Bi<sub>2</sub>Al<sub>4</sub>O<sub>9</sub>(001) covered by BaSrTi<sub>2</sub>O<sub>6</sub>(110) [perovskite (100)], lattice match 2 | r2SCAN+rVV10 | work of interfacial separation 0.925 J/m^2 | shortest distance across the interface 2.00 Å | interfacial dipole 1.27 eV
Mg<sub>4</sub>Nb<sub>2</sub>O<sub>9</sub>(0001) covered by Cu(111), lattice match 2 | r2SCAN+rVV10 | shortest distance across the interface 2.27 Å | interfacial dipole 1.42 eV
Ba<sub>2</sub>HfS<sub>4</sub>(001) covered by K(100) | r2SCAN+rVV10 (remark: this method failed a lab check: work of separation) | work of interfacial separation 0.388 J/m^2
Pnna GeAsSe(001) on Pca21 ZrO2(100) | r2SCAN+rVV10 with HSE06 band edges | E<sub>v</sub>(film) - E<sub>v</sub>(substrate) 1.71 eV | E<sub>c</sub>(film) - E<sub>c</sub>(substrate) -1.51 eV
Na<sub>2</sub>S(110) covered by Pd<sub>2</sub>Ge(10-11) | r2SCAN+rVV10 (remark: this method failed a lab check: work of separation) | work of interfacial separation 1.01 J/m^2
CaAl<sub>4</sub>O<sub>7</sub>(100) covered by ErMg(111) | r2SCAN+rVV10 (remark: this method failed a lab check: work of separation) | work of interfacial separation 1.83 J/m^2
monoclinic HfZrO<sub>4</sub>(001) [ferroelectric hafnia (100)] covered by Fe<sub>2</sub>B(001) | r2SCAN+rVV10 (remark: this method failed a lab check: work of separation) | work of interfacial separation 1.55 J/m^2
Ni<sub>2</sub>Nb<sub>2</sub>Si<sub>3</sub> [Cmcm, no. 63], partner: Cu(111), face: (0 1 0) | r2SCAN+rVV10 | adhesion energy per unit area on Cu(111) calculated with r2SCAN+rVV10 2.98 J/m^2
Ag<sub>2</sub>SO<sub>4</sub>(011) grown on CoAl<sub>2</sub>O<sub>4</sub>(110) | r2SCAN+rVV10 with HSE06 band edges | E<sub>v</sub>(film) - E<sub>v</sub>(substrate) -0.737 eV | E<sub>c</sub>(film) - E<sub>c</sub>(substrate) -2.66 eV
CaS(100) grown on PdS(001) | r2SCAN+rVV10 with HSE06 band edges | E<sub>v</sub>(film) - E<sub>v</sub>(substrate) -0.468 eV | E<sub>c</sub>(film) - E<sub>c</sub>(substrate) 2.05 eV
BaGeO<sub>3</sub>(001) covered by ScS(100) | r2SCAN+rVV10 | shortest distance across the interface 2.12 Å | interfacial dipole 1.50 eV
BaAgSb(10-10) covered by cubic TaN(100) | r2SCAN+rVV10 | shortest distance across the interface 2.30 Å | interfacial dipole -0.0725 eV
AlInP<sub>2</sub>(100) [zincblende (110)] covered by Sr(10-11) | r2SCAN+rVV10 (remark: this method failed a lab check: work of separation) | work of interfacial separation 1.58 J/m^2
Cu2ZnGeS4(110) (I-42m) contacted by LaNi2(110) (Fd-3m), coincidence cell 2 | r2SCAN+rVV10 with HSE06 band edges (remark: this method failed a lab check: a barrier's change between two metals on one substrate) | n-type Schottky barrier height 0.482 eV | p-type Schottky barrier height 1.18 eV
BiSe<sub>2</sub>(100) covered by TiSe<sub>2</sub>(0001) | r2SCAN+rVV10 | shortest distance across the interface 2.99 Å | interfacial dipole 0.131 eV
amorphous SiO2/HfO2 with an oxide layer of 75% Ta and 25% Mg | r2SCAN with HSE06's opening (remark: a learned potential made the glass) | calculated slab band gap 4.74 eV